formula & space group & theory & me*[010] [m_0] & electron mass 17° off the [101] direction [m_0] & electron mass 10° off the [10−1] direction [m_0] \\
\hline
NpBiRb2Se4 & P2/m & r2SCAN+rVV10 & 0.18 & 0.62 & 1.2 \\